First-principles data

TPSS gives MnAl4 (Im-3m) a net spin moment of 0.00 Bohr magnetons per atom.
PBEsol+DMFT predicts that tetragonal LaRh2Si2N (I4/mmm) has a largest screened d-shell local moment in the paramagnetic phase of 0.055 μ_B, a highest instantaneous on-site magnetic moment of the d electrons of 1.157 μ_B and a quasiparticle mass enhancement 1/Z of 1.033.